Formula, Space group, System, Theory, Remark, Result
W, Im-3m, "molybdenum as a solute on the (110) face, surface: vicinal (5 4 -1) (no reconstruction), step-edge direction: [1-11], terrace width: 11.6 Å, coverage: 1 Mo per 8.2 Å of step", r2SCAN+rVV10 on rescaled PBEsol geometries, this method missed its lab check, "energy gain on moving from the preferred terrace site to the preferred step site (positive if more stable at the step) 0.17 eV; ΔE_step per unit step length (Mo, terrace → step) -20 meV/Å; dilute-limit Boltzmann estimate of log10(best step site occupancy/best terrace site occupancy) at 25 °C 2.8; dilute-limit Boltzmann estimate of log10(best step site occupancy/best terrace site occupancy) at 200 °C 1.8; dilute-limit Boltzmann estimate of log10(best step site occupancy/best terrace site occupancy) at 400 °C 1.2"
Mo, Im-3m, "S atom adsorption on the (110) surface, surface: vicinal (5 4 -1) (no reconstruction), step-edge direction: [1-11], terrace width: 11.5 Å, coverage: 1 S per 8.1 Å of step", RPBE on rescaled PBEsol geometries, the same calculation in r2SCAN+rVV10 missed its lab check, "energy gain on moving from the preferred terrace site to the preferred step site (positive if more stable at the step) -0.08 eV; ΔE_step per unit step length (S, terrace → step) 9 meV/Å; dilute-limit Boltzmann estimate of log10(best step site occupancy/best terrace site occupancy) at 25 °C -1.3; dilute-limit Boltzmann estimate of log10(best step site occupancy/best terrace site occupancy) at 200 °C -0.8; dilute-limit Boltzmann estimate of log10(best step site occupancy/best terrace site occupancy) at 400 °C -0.6"
Ru, P6_3/mmc, "B atom adsorption on the (0001) surface, unreconstructed, with the A step (close-packed, with a square microfacet), on the vicinal (01-19) surface with terraces 10.5 Å wide on average, between A and B steps in turn, one B per 8.1 Å of step", RPBE on rescaled PBEsol geometries, the same calculation in r2SCAN+rVV10 missed its lab check, "energy gain on moving from the preferred terrace site to the preferred step site (positive if more stable at the step) 0.71 eV; ΔE_step per unit step length (B, terrace → step) -87 meV/Å; dilute-limit Boltzmann estimate of log10(best step site occupancy/best terrace site occupancy) at 25 °C 12.1; dilute-limit Boltzmann estimate of log10(best step site occupancy/best terrace site occupancy) at 200 °C 7.6; dilute-limit Boltzmann estimate of log10(best step site occupancy/best terrace site occupancy) at 400 °C 5.3"